[r²SCAN] Y at the Σ13 (510)[001] STGB in bcc Mo, substitutional at the most compressed Mo site, one solute per 0.76 nm² (remark: this method missed its lab check): energy change on moving the solute from a substitutional site in bulk Mo to the segregation site = 0.51 eV
[r²SCAN] antimony at the coincidence-lattice interface between the (001) faces of Mo and TiN, solute replacing Mo, d = 1.8 Å from the interface plane, solute density 1/0.79 nm⁻², coincidence cell 8:9, twist 45°, ε(TiN) = -0.7%, -0.7% (remark: not checked against measurements; an idealized interface, with no sites tried inside the TiN): energy change on moving the solute from a substitutional site in bulk Mo to the segregation site = -1.55 eV